First-principles data

r2SCAN meta-GGA gives cubic Ir7Sn (Fm-3m, No. 225) (cell parameters taken from Pt7Sn) a N(E) within ~0.2 eV of EF of 0.831 states/eV per atom, a polycrystalline shear modulus in the Voigt-Reuss-Hill approximation of 138.5 GPa, a Hill Young's modulus EH of 346.9 GPa, a second-order elastic constant C11 of 389.9 GPa, a second-order elastic constant C12 of 155.0 GPa and a second-order elastic constant C44 of 154.7 GPa.
HSE06 hybrid DFT gives monoclinic CsLiTeBr4Cl2 (C2, No. 5) (external pressure of 4 GPa) a cell parameter a of 6.366 angstrom, a unit-cell parameter b of 12.12 angstrom, a c lattice constant of 7.055 angstrom, a density ρ of 4.034 g/cm3, an average nearest-neighbor distance ⟨dNN⟩ of 2.598 angstrom and a minimum first-shell distance around Cs of 3.139 angstrom.
PET-MAD-S 1.6+D3(BJ) (machine-learned potential) gives monoclinic In3AlP2Sb2 (C2, No. 5) a polycrystalline shear modulus in the Voigt-Reuss-Hill approximation of 25.78 GPa, a Hill Young's modulus EH of 67.16 GPa, a maximum zone-centre vibrational frequency of the computational cell of 359.2 cm-1, an E − E(Cmm2 ordering) of 5.952 meV/atom, a polycrystalline Poisson's ratio ν (Hill average) of 0.303 and a Vickers hardness predicted by an empirical model of 3.893 GPa.
DFT (PBEsol) predicts that orthorhombic Ag13In3 (Amm2, No. 38) (-1% [100] uniaxial strain) has an average volume per atom of 17.5 Å^3/atom.
HSE06 hybrid DFT predicts that monoclinic Cd3SbCl3 (Pm, No. 6) has an enthalpy of formation of -0.82 eV atom⁻¹.
M06-HF predicts that orthorhombic CsAlS2 (Immm, No. 71) (external pressure of 8 GPa) has a calculated Eg (direct) of 9.181 eV.
r2SCAN meta-GGA predicts that triclinic KRb3Li4Te4 (P-1, No. 2) has an average volume per atom of 32.0 Å^3/atom.
HSE06 hybrid DFT predicts that tetragonal YCrRh6 (P4/mmm, No. 123) has a bulk modulus of 222 GPa.
r2SCAN meta-GGA gives orthorhombic Cu2CdGeSe2Te2 (Fmm2, No. 42) (-0.8% [100] uniaxial strain) a cell parameter a of 8.381 angstrom, a unit-cell parameter b of 8.493 angstrom, a c lattice constant of 11.58 angstrom, a density ρ of 5.844 g/cm3, an average nearest-neighbor distance ⟨dNN⟩ of 2.497 angstrom and a minimum first-shell distance around Te of 2.553 angstrom.
DFT (PBEsol) predicts that cubic Ni7Cd (Fm-3m, No. 225) (remark: doubtful) has a magnetic moment of 0.38 Bohr magnetons per atom.
MS0 gives Fe3Pb2 (R-3m) (remark: doubtful: it includes the strain energy of another functional's geometry) an enthalpy of formation of 0.20 eV atom⁻¹.
HSE06 hybrid DFT gives rhombohedral Al7As4Sb3 (R3, No. 146) (+0.8% [0001] uniaxial strain) an average lateral strain of -0.159 %.